Calculated properties

Cs2LiLuI6 (P4/mmm), P4/mmm order with 33% unlike pairs by SevenNet-0 (machine-learned potential) => energy relative to the Fm3̄m ordering 55.26 meV per atom